Computed values

Formula  Symmetry  Theory  Result
SrCa$_2$N$_2$  P$\bar{3}$m1, No. 164  r²SCAN  mean atomic volume 18.4 Å³ per atom
tristrontium magnesium disilicate  C2/c, No. 15  r²SCAN shifted to the HSE06 gap  principal refractive index at 589 nm (9° from a) 1.72; refractive index at 589 nm for light polarized along b 1.73; principal refractive index at 589 nm (axis nearly normal to the ab plane) 1.74
ZrW$_2$B$_4$  Immm, No. 71  r²SCAN  bare plasma frequency ω$_{pl}$ 5.71 eV; Fermi-surface rms average of v$_F$ 6.89 ×10⁵ m/s; product of electrical resistivity ρ and carrier mean free path λ 11.0 ×10⁻¹⁶ Ω m²; minimum plasma energy ħω_p 5.40 eV; ω$_p$,max 5.98 eV; best-axis ρλ 10.2 ×10⁻¹⁶ Ω m²
Sc6C2SeS3  C2/m  r²SCAN  elastic stiffness C11 207 GPa; elastic stiffness C12 48.9 GPa; elastic stiffness C13 66.0 GPa; elastic stiffness C22 233 GPa; elastic stiffness C23 70.0 GPa; elastic stiffness C33 202 GPa
La2GdMg3Pt2Au  Amm2  r²SCAN  DOS at the Fermi level 0.69 per eV per atom
LiAgF$_2$  C2/m, No. 12  r²SCAN  hole mass along the b-axis 1.2 mₑ; hole effective mass m$_h$* at 21° to the [101] axis 2.3 mₑ; hole effective mass m$_h$* at 12° to the [10$\bar{1}$] axis 3.5 mₑ
HfPd$_5$Zn$_4$  P4/mmm, No. 123  r²SCAN  DOS at the Fermi level 0.41 per eV per atom
BaFeRhO$_6$  P312, No. 149  r²SCAN+U  calculated E$_g$ 0.63 eV